{"compound": "Pt4Sn3SiS4", "space_group": "P1", "method": "PET-MAD-S 1.6 (machine-learned potential)", "formation energy [eV per atom]": -0.68}